DFT results

Cl6NaTlZr in P-31c, no. 163
functional: r2SCAN+rVV10
⟨q_Bader⟩(Na): 0.88 e
⟨q_Bader⟩(Tl): 0.80 e
⟨q_Bader⟩(Zr): 2.46 e
⟨q_Bader⟩(Cl): -0.69 e

β-zinc diphosphide in P21/c, no. 14
functional: r²SCAN
⟨q_Bader⟩(Zn): 0.66 e
⟨q_Bader⟩(P): -0.33 e